Calculated properties

formula	symmetry	case	functional	result
Sr2PtH4	I4/mmm	-	N12-SX	lowest optical phonon at the zone centre (negative if imaginary) 85.00 cm⁻¹
Sc2S3 (scandium sulfide)	R-3, rhombohedral	pressure: 0.5 GPa	r²SCAN+D3(BJ)	lowest optical phonon at the zone centre (negative if imaginary) 131.5 cm⁻¹; mean electronic relative permittivity 7.091; long-wavelength refractive index (mean over directions) 2.663; birefringence (extraordinary less ordinary index) -0.120
Ag3BiSe4 (silver bismuth selenide)	P-43m, cubic	-	SevenNet-l3i5 (machine-learned potential)	lowest optical phonon at the zone centre (negative if imaginary) 12.74 cm⁻¹
TiTaCr4 intermetallic	F-43m, cubic	-	PBEsol	lowest optical phonon at the zone centre (negative if imaginary) 177.0 cm⁻¹
CaMgTe2 (calcium magnesium telluride)	R-3m, rhombohedral	-	LDA	lowest optical phonon at the zone centre (negative if imaginary) 85.07 cm⁻¹
Al2B2GaSb5	R3m, rhombohedral	-	r2SCAN	lowest optical phonon at the zone centre (negative if imaginary) 40.02 cm⁻¹; mean lattice thermal conductivity at 300 K 21.26 W/(m K); lattice thermal conductivity across the c axis at 300 K 25.12 W/(m K); mean lattice thermal conductivity at 300 K with a single isotope of each element 22.23 W/(m K)
Ge9Si	I-4m2, tetragonal	-0.8% strain applied along the [110] axis	LDA	lowest optical phonon at the zone centre (negative if imaginary) 64.87 cm⁻¹
B19 AuTi	-	(001) in-plane biaxial strain of +0.5%	PBEsol	lowest optical phonon at the zone centre (negative if imaginary) 75.91 cm⁻¹
TiSi2-type Al2Ru	-	-	rev-vdW-DF2	lowest optical phonon at the zone centre (negative if imaginary) 122.8 cm⁻¹
CaCd2ZnTe4 (calcium cadmium zinc telluride)	R3m, rhombohedral	-	PET-MAD-S 1.6 (machine-learned potential)	lowest optical phonon at the zone centre (negative if imaginary) 16.52 cm⁻¹
BiSb2ScSe2Te4	Pm, monoclinic	(010) in-plane biaxial strain of +1%	rVV10	lowest optical phonon at the zone centre (negative if imaginary) 37.13 cm⁻¹
Sc2PN	P4/mmm	at 4.5 GPa	HSE12	lowest optical phonon at the zone centre (negative if imaginary) -192.6 cm⁻¹
NaBiS2 (sodium bismuth sulfide)	R-3m, rhombohedral	-	MACE-MPA-0 (machine-learned potential)	lowest optical phonon at the zone centre (negative if imaginary) 89.33 cm⁻¹
CaBi2O6 (calcium bismuth oxide)	P-31m, trigonal	(0001) in-plane biaxial strain of +0.5%	HSE06	lowest optical phonon at the zone centre (negative if imaginary) 80.39 cm⁻¹
ZnMoN2 (zinc molybdenum nitride)	P63/mmc, hexagonal	(10-10) in-plane biaxial strain of +0.75%	PET-MAD-S 1.6+D3(BJ) (machine-learned potential)	lowest optical phonon at the zone centre (negative if imaginary) 73.40 cm⁻¹
La2Zn3InAl4 intermetallic	Amm2, orthorhombic	-	HSE06	lowest optical phonon at the zone centre (negative if imaginary) 74.66 cm⁻¹
Sn3STe2	Cm	-	PBEsol	lowest optical phonon at the zone centre (negative if imaginary) 24.85 cm⁻¹
Cu2GaAlTe4 (copper gallium aluminum telluride)	I-42m, tetragonal	-	r2SCAN	lowest optical phonon at the zone centre (negative if imaginary) 59.95 cm⁻¹; mean lattice thermal conductivity at 300 K 12.10 W/(m K); lattice thermal conductivity across the c axis at 300 K 12.93 W/(m K); lattice thermal conductivity along the c axis at 300 K 10.44 W/(m K); mean lattice thermal conductivity at 300 K with a single isotope of each element 12.42 W/(m K)
Al4As3BSb2	R3m, rhombohedral	pressure: 2 GPa	PET-OMat-S (machine-learned potential)	lowest optical phonon at the zone centre (negative if imaginary) 34.47 cm⁻¹
BiFO	R-3m, rhombohedral	-	PBEsol	lowest optical phonon at the zone centre (negative if imaginary) 61.08 cm⁻¹
RhPt5 intermetallic	Cmmm, orthorhombic	(010) in-plane biaxial strain of -1.5%	MACE-MPA-0 (machine-learned potential)	lowest optical phonon at the zone centre (negative if imaginary) 90.56 cm⁻¹
Ag3ZrF7	Cm	on the lattice of Ag3TiF7	r2SCAN	lowest optical phonon at the zone centre (negative if imaginary) 35.66 cm⁻¹; mean electronic relative permittivity 3.104; long-wavelength refractive index (mean over directions) 1.762
Ti4C5 (titanium carbide)	I4/m, tetragonal	-	GFN1-xTB (tight binding)	lowest optical phonon at the zone centre (negative if imaginary) 215.8 cm⁻¹
Cd2SSe	Pmc21, orthorhombic	-	r2SCAN	lowest optical phonon at the zone centre (negative if imaginary) 35.10 cm⁻¹; mean lattice thermal conductivity at 300 K 7.923 W/(m K); mean lattice thermal conductivity at 300 K with a single isotope of each element 8.095 W/(m K)
WCu5	R32	-	MACE-MPA-0 (machine-learned potential)	lowest optical phonon at the zone centre (negative if imaginary) 95.57 cm⁻¹
Cu2InGaSe4 (copper indium gallium selenide)	I-42m, tetragonal	-	MACE-MPA-0+D3(BJ) (machine-learned potential)	lowest optical phonon at the zone centre (negative if imaginary) 50.35 cm⁻¹
IrAu3 intermetallic	I4/mmm, tetragonal	-	PET-MAD-S 1.6 (machine-learned potential)	lowest optical phonon at the zone centre (negative if imaginary) 96.04 cm⁻¹
CdZn3Se3Te	Cm	+1.5% uniaxial strain along [001]	Stillinger-Weber (force field)	lowest optical phonon at the zone centre (negative if imaginary) 68.94 cm⁻¹
Ta4WMo intermetallic	P4/mmm, tetragonal	-	PBEsol	lowest optical phonon at the zone centre (negative if imaginary) 47.55 cm⁻¹; resistivity from phonons at 300 K (in the basal plane) 9.037 μΩ cm; resistivity from phonons at 300 K (along c) 16.63 μΩ cm; electron-phonon coupling constant λ 0.534; electrons' mean free path at 300 K 7.301 nm
Bi2CdN8P2Zn3	P1, triclinic	-	HSE06	lowest optical phonon at the zone centre (negative if imaginary) 79.20 cm⁻¹
Cs4Li2Na2Se3Te	Fmm2, orthorhombic	pressure: 4.5 GPa	HSE06	lowest optical phonon at the zone centre (negative if imaginary) 51.80 cm⁻¹
TiTaGe (titanium tantalum germanide)	P4/nmm, tetragonal	-	PBEsol	lowest optical phonon at the zone centre (negative if imaginary) 71.77 cm⁻¹